Calculated properties

1. a-InGaZnO₄ model prepared by cooling at 3 K/ps, Zn atom (bonded to 4 O; 3.02 Å from the defect) at interstitial H (charge +1; as a hydroxyl; nearest metals Zn at 2.5 Å, Zn at 2.6 Å, In at 2.7 Å, Zn at 2.9 Å and Zn at 3.0 Å): LAK on r2SCAN geometries (remark: such values missed their lab check; a learned potential made the glass) zinc-67 quadrupolar coupling C_Q 26.2 MHz